Calculated properties

compound	symmetry	case	functional	result
Sn4TeS7	#156	-1.5% isotropic strain within the (0001) plane	r2SCAN+D3(BJ)	calculated VBM–CBM gap 1.0 eV
Rb4ZrTiSb4	#23	-	DFT (r2SCAN)	G_VRH 6.42 GPa; VRH-averaged elastic modulus E 17.13 GPa; polycrystalline Poisson's ratio ν (Hill average) 0.335; longitudinal wave speed cL in a polycrystal 2.613 km/s; vt (polycrystal) 1.303 km/s
V3Co2	#15	-	DFT (r2SCAN)	V/N 12 Å3/atom
Ti2Ir2Co2CdGa	P-4m2	on the lattice of Ti2Ir2Co2ZnGa	DFT (PBEsol)	bulk modulus 269 GPa